Simulation summary

1. Sc2NbZn in P4/mmm: DFT-PBEsol formation energy from the elements -0.09 eV atom⁻¹
2. hexagonal LuTeH in P$\bar{6}$m2, hexagonal: r2SCAN+D3(BJ)-ATM+SOC formation energy from the elements -1.22 eV atom⁻¹
3. TlAuI6 in C2/m: PET-MAD-S 1.6 (machine-learned potential) formation energy from the elements -0.38 eV atom⁻¹
4. orthorhombic GaIn$_{5}$Zn$_{2}$Sr$_{2}$ in Amm2, orthorhombic: DFT-PBEsol formation energy from the elements -0.35 eV atom⁻¹
5. hexagonal Zn$_{2}$CuPdBa$_{4}$ in P$\bar{6}$m2, hexagonal: vdW-DF3-opt1 (remark: doubtful: it includes the strain energy of another functional's geometry) formation energy from the elements -0.28 eV atom⁻¹
6. monoclinic CuAu$_{7}$Ag$_{2}$ in Pm, monoclinic: r2SCAN+SOC (remark: doubtful: it includes the strain energy of another functional's geometry) formation energy from the elements -0.04 eV atom⁻¹
7. cubic Zn$_{2}$AgLa in Fm$\bar{3}$m, cubic: TM (remark: doubtful: it includes the strain energy of another functional's geometry) formation energy from the elements -0.21 eV atom⁻¹
8. monoclinic MoTa$_{2}$ in C2/m, monoclinic: r2SCAN+SOC (remark: doubtful: it includes the strain energy of another functional's geometry) formation energy from the elements -0.14 eV atom⁻¹